First-principles data

## CoNi3Mn4 in Im-3m
r²SCAN results
remark: doubtful
energy of mixing ΔE_mix (reference states: NiMn and CoMn, both in space group Pm-3m): -41.85 meV/atom